Simulation summary

- W(CO)6 adsorbed on bare monoclinic HfO2(001), coverage 0.95 per nm², intact: r2SCAN+rVV10 (remark: the surface is metastable, as it has a lower form; a bond of the surface opens) min. d(O–Hf), adsorbate O to surface Hf 2.09 Å, min. d(C–O), adsorbate C to surface O 1.27 Å, largest C-O bond length change, adsorbed minus free molecule 0.227 Å, largest W-C bond length change, adsorbed minus free molecule 0.135 Å